Crystal; Case; Theory; Remark; Defect formation energy ΔHD,q (q = +2, EF = EV) [eV]; Defect formation energy ΔHD,q (q = +1, EF = EV) [eV]
luzonite Ga0.75Al0.25As; Cu dopant on an Al site, ordered alloy, under the most favorable growth conditions for the defect, Δμ_Cu = 0 eV and Δμ_Al = -1.24 eV relative to the elemental phases; r²SCAN with HSE06 band edges; "the defect may not keep this charge in a larger cell; not checked against measurements"; 2.26; 1.67